First-principles data

1. Rb$_{2}$PdF$_{6}$ [P$\bar{3}$m1, #164]: HLE16 (remark: doubtful) mean electron effective mass 7.67 m_e
2. SrCoO$_{6}$Cl [P312, #149]: r²SCAN (remark: doubtful) mean electron effective mass 1.22 m_e
3. ordered LuHf$_{0.5}$Zr$_{0.5}$NO$_{2}$ [C2, #5]: GGA-PBEsol mean electron effective mass 0.57 m_e
4. ordered CaGaAlSe$_{1.5}$S$_{2.5}$ [P1, #1]: r²SCAN mean electron effective mass 0.49 m_e